DFT results

formula & space group & system & theory & remark & result \\
\hline
CeO$_2$(111) [Fm$\bar{3}$m]/BN(0001) [P6$_3$/mmc] heterojunction & - & - & r²SCAN+rVV10 with HSE06 band edges & - & valence band offset (CeO$_2$ relative to BN) -1.34 eV; conduction band offset (CeO$_2$ relative to BN) -3.38 eV \\
Ni$_3$Si(100) [Pm$\bar{3}$m] on Bi$_2$O$_3$(10$\bar{1}$) [P2$_1$/c] & - & - & r²SCAN+rVV10 & - & shortest distance across the interface 1.91 Å; potential step due to the interface dipole 1.67 eV \\
β-AlGaO$_3$/β-Ga$_{1.5}$Al$_{0.5}$O$_3$ heterostructure on β-Al$_{1.5}$Ga$_{0.5}$O$_3$($\bar{2}$01) & - & - & a dielectric-dependent hybrid with spin–orbit coupling & - & conduction band offset (β-Ga1.5Al0.5O3 relative to β-AlGaO3) -0.534 eV; calculated E$_g$(β-AlGaO$_3$) 6.46 eV; calculated E$_g$(β-Ga1.5Al0.5O3) 5.75 eV \\
R-3m KDyS2(0001) on R-3c Al2O3(0001) & - & - & r²SCAN+rVV10 & - & work of separation W$_{sep}$ 0.716 J m-2; shortest distance across the interface 2.49 Å; potential step due to the interface dipole -2.36 eV \\
orthorhombic SrHfO$_3$ (strontium hafnium oxide) & #62 & - & r²SCAN+rVV10 & - & work of adhesion to Ag(111) (r2SCAN+rVV10) 0.92 J m-2; wetting ratio with the silver (111) surface calculated using r2SCAN with the rVV10 van der Waals correction 0.39 \\
PtSe$_2$(0001) [P$\bar{3}$m1] on ThIr$_5$(10$\bar{1}$0) [P6/mmm] & - & - & r²SCAN+rVV10 & - & work of separation W$_{sep}$ 2.25 J m-2; shortest distance across the interface 2.43 Å; contact potential difference Φ(PtSe$_2$) − Φ(ThIr$_5$) 1.48 eV \\
NiAl(110) [Pm$\bar{3}$m] on ZrSe$_2$(0001) [P$\bar{3}$m1] & - & - & r²SCAN+rVV10 & this method failed a lab check: work of separation & work of separation W$_{sep}$ 0.476 J m-2 \\
film of Pb(110) [Fm$\bar{3}$m] on HfGeTe$_4$(010) [Cmc2$_1$] & - & - & r²SCAN+rVV10 with HSE06 band edges & this method failed a lab check: a barrier's change between two metals on one substrate & electron barrier height 0.529 eV; hole barrier height 0.123 eV \\
HfZrO$_4$(001) [P$\bar{1}$] [baddeleyite (001)] on Bi$_2$O$_2$Te(101) [I4/mmm] & - & - & r²SCAN+rVV10 & - & shortest distance across the interface 2.72 Å \\
HfNBr on BiOBr & - & - & r²SCAN+rVV10 with HSE06 band edges & this method failed a lab check: barrier for holes & valence band offset (BiOBr relative to HfNBr) -0.943 eV \\
MoP(10$\bar{1}$0) [P$\bar{6}$m2] on Mg$_2$Ge(111) [Fm$\bar{3}$m] & - & - & r²SCAN+rVV10 & - & shortest distance across the interface 2.50 Å; potential step due to the interface dipole 2.16 eV \\
Th3Ge2 & P4/mbm & partner: MgO(001), face: (0 0 1) & r²SCAN+rVV10 & - & adhesion energy per unit area on MgO(001) at the r²SCAN+rVV10 level 0.74 J m-2 \\
MoP(0001) [P$\bar{6}$m2] on MgAl$_2$O$_4$(111) [Fd$\bar{3}$m] & - & - & r²SCAN+rVV10 & this method failed a lab check: work of separation & work of separation W$_{sep}$ 2.34 J m-2 \\
V$_3$Ge/Si(100) stack & - & - & r²SCAN & - & interfacial energy 0.974 J m-2 \\
ZrS2 on Mo0.5W0.5S2 & - & - & r²SCAN+rVV10 & - & interlayer binding energy per unit area 15.8 meV/Å²; interfacial distance 3.31 Å; interface dipole barrier 0.0887 eV \\
film of PrMg(110) [Pm$\bar{3}$m] on CoAl$_2$O$_4$(110) [Fd$\bar{3}$m] & - & - & r²SCAN+rVV10 with HSE06 band edges & this method failed a lab check: a barrier's change between two metals on one substrate; 4f levels left out & electron barrier height 2.22 eV; hole barrier height 2.87 eV \\
CaSi/Ge(110) stack & - & - & r²SCAN & - & interfacial energy -0.102 J m-2 \\
I4/mcm W5Si3(110) on C2/m SrBi2O4(100) & - & - & r²SCAN+rVV10 & this method failed a lab check: work of separation & work of separation W$_{sep}$ 1.48 J m-2 \\
I-42d ZnGeAs2(110) on Fm-3m KBr(110) & - & - & r²SCAN+rVV10 & - & work of separation W$_{sep}$ 0.264 J m-2; shortest distance across the interface 2.47 Å; potential step due to the interface dipole 1.41 eV \\
MnSiTe$_3$ (2L) & - & - & r²SCAN+rVV10 & - & normal stiffness K$_n$ 41.4 GPa/nm; tangential interface stiffness (K$_t$) 6.69 GPa/nm; gap between the layers' outermost nuclei 3.37 Å \\
Pm-3m YB6(111) on Fm-3m BaTe(100) & - & - & r²SCAN+rVV10 & - & shortest distance across the interface 2.52 Å; potential step due to the interface dipole 0.854 eV \\
NbN(100) [Fm$\bar{3}$m] on OsAs$_2$(101) [Pnnm] & - & - & r²SCAN+rVV10 & - & shortest distance across the interface 2.40 Å; potential step due to the interface dipole -1.98 eV \\
film of MnSi on Al$_2$O$_3$ & - & - & r²SCAN & a learned potential made the glass & metal work function after separation from the dielectric 4.62 eV; rigid work of separation 0.747 J m-2 \\
P63/mmc Hf(10-10) on Ima2 Ca2Al2O5(110) & - & - & r²SCAN+rVV10 & - & shortest distance across the interface 2.02 Å; potential step due to the interface dipole 2.51 eV \\
Pm-3m TiIr3(100) on I4/mcm Mo2B(001) & - & - & r²SCAN+rVV10 & - & work of separation W$_{sep}$ 6.72 J m-2; shortest distance across the interface 2.59 Å; contact potential difference Φ(TiIr$_3$) − Φ(Mo$_2$B) 0.189 eV \\
DyNiSb(110) [F$\bar{4}$3m]/SnO$_2$(110) [P4$_2$/mnm] heterojunction & - & - & r²SCAN+rVV10 with HSE06 band edges & 4f levels left out & valence band offset (DyNiSb relative to SnO$_2$) 3.28 eV; conduction band offset (DyNiSb relative to SnO$_2$) 0.862 eV \\
film of Ta(110) [Im$\bar{3}$m] on MgO(100) [Fm$\bar{3}$m], fit 2 & - & - & r²SCAN+rVV10 with HSE06 band edges & this method failed a lab check: a barrier's change between two metals on one substrate & electron barrier height 2.88 eV; hole barrier height 3.82 eV \\
P63/mmc LaSeF(10-10) on Ia-3 Mg3P2(100) & - & - & r²SCAN+rVV10 & - & work of separation W$_{sep}$ 0.911 J m-2; shortest distance across the interface 1.90 Å; potential step due to the interface dipole -0.402 eV \\
Ta$_2$Se$_3$(10$\bar{1}$) [P2$_1$/m] on TaO$_2$(100) [P4$_2$/mnm] & - & - & r²SCAN+rVV10 & - & work of separation W$_{sep}$ 0.497 J m-2; shortest distance across the interface 2.30 Å; contact potential difference Φ(Ta$_2$Se$_3$) − Φ(TaO$_2$) -0.0307 eV \\
LiOH(001) [P4/nmm] on SrSiO$_3$(11$\bar{1}$) [C2/c] & - & - & r²SCAN+rVV10 & - & work of separation W$_{sep}$ 0.558 J m-2; shortest distance across the interface 1.69 Å; potential step due to the interface dipole -2.04 eV \\
WN(10$\bar{1}$0) [P$\bar{6}$m2] on Mo$_2$N(001) [I4$_1$/amd] & - & - & r²SCAN+rVV10 & - & work of separation W$_{sep}$ 2.57 J m-2; shortest distance across the interface 2.10 Å; contact potential difference Φ(WN) − Φ(Mo$_2$N) 1.27 eV \\
P63/mmc Ru(10-11) on F-43m BAs(110) & - & - & r²SCAN+rVV10 with HSE06 band edges & this method failed a lab check: a barrier's change between two metals on one substrate & electron barrier height 1.24 eV; hole barrier height 0.511 eV \\